- hexagonal AlCoPu (P-62m, No. 189): PBEsol (remark: doubtful) a-axis lattice constant 6.590 Å, lattice constant c 3.942 Å
- Ba2Sr2Zn (I4/mmm), (101) surface, 12.1 Å film: PBEsol density of states within about 0.2 eV of the Fermi energy 1.559 states/eV per atom
- tetragonal PdRh2Ti3 (P4/mmm, No. 123): HSE06 (remark: doubtful: it includes the strain energy of another functional's geometry) E_form -0.8 eV/atom
- monoclinic O5Ru2(001) (C2/m, No. 12), 9.7 Å film: r²SCAN+SOC electron work function 6.5 eV
- rutile VO2 (P42/mnm), Y substituting for V, 1 in 8: HSE06 (remark: doubtful: it includes the strain energy of another functional's geometry) substitutional energy -1.4 eV
- monoclinic Cu6In2Pd6Sn (C2/m, No. 12): PET-MAD-S 1.6 (machine-learned potential) polycrystalline shear modulus in the Voigt-Reuss-Hill approximation 29.36 GPa, VRH Young's modulus 81.58 GPa, ω_max(Γ) of the simulation cell 200.2 cm⁻¹, ΔE_mix vs. C2/m Pd2Cu2Sn and C2/m Pd2Cu2In -0.792 meV per atom, Poisson's ratio (Voigt–Reuss–Hill average) 0.390, aggregate compressional wave velocity V_P 3.970 km/s
- hexagonal CNbSnTi (P-6m2, No. 187), V_Sn⁰ center (next to 6 Sn and 6 Ti), 32-atom cell: PBEsol density of states within about 0.4 eV of the Fermi energy 0.591 states/eV per atom
- Rb3TaSe2Po2 (Fmm2), (110) surface, 21.2 Å film: LDA (remark: doubtful: the cell isn't fully relaxed) theoretical minimum vertical band gap 1.394 eV